compound & system & functional & remark & ruthenium 3d5/2 core-electron binding energy shift (ΔCEBE) from the same level in the substrate [eV] \\
\hline
bare RuAl(110) surface & surface Ru atom (bonded to 6 Al and 4 Ru, and to O of the adsorbate; 0.1 Å above the adsorbate-free surface's top heavy atom) beside intact adsorbed SiMe3(OMe), adsorbate coverage of 1.00 per nm² & PBEsol ΔSCF on r²SCAN+rVV10 geometries & its lab check passed, but had no case like this; at best metastable, as a reacted form is lower & 0.09 \\